Simulation summary

Task: estimate the HSE06 ΔSCF on r²SCAN+rVV10 geometries result for a surface Hf atom (bonded to 6 O, and to Cl of the adsorbate; 1.3 Å below the adsorbate-free surface's top heavy atom) beside reacted SiMe2Cl2 (split into C2H6ClSi (on O) and Cl (on Hf)) on a-HfO₂ (6.7 OH/nm²) (surface coverage 0.84 nm⁻²) (remark: its lab check passed, but had no case like this; one small patch, and a learned potential made the glass; its calibration, in a metal, may not carry over; other products may be lower; less sure for a transition metal in a compound).
Answer: Hf 4f7/2 core ionization energy (relative to the vacuum level of the surface with no adsorbate, calibrated using one experimental peak) 21.44 eV